Calculated properties

With DFT (PBEsol), we obtain for trigonal Cu5NiRu4 (P3m1, #156) a ΔEf of 0.19 eV per atom.
Calculations on monoclinic In2Ni2Au7 (C2/m, #12) with DFT (PBEsol) yield a ΔEf of 0.08 eV per atom.